First-principles data

Formula	Symmetry	Functional	Result
C8H10FeN4O6S2	P-1	r2SCAN+rVV10	shortest Fe–O distance 2.04 Å
Cs2GdYO4	P-3m1	r2SCAN meta-GGA	shortest Y–O distance 2.34 Å; shortest Gd–O distance 2.36 Å; shortest Cs–O distance 3.07 Å
RbFe2Cl8	C2/m	r2SCAN+U+rVV10	shortest Fe–Cl distance 2.18 Å; shortest Rb–Cl distance 3.32 Å
YCu2As2O4Se2	C2/m	r2SCAN meta-GGA	shortest As–O distance 1.74 Å; shortest Y–O distance 2.32 Å; shortest Cu–Se distance 2.42 Å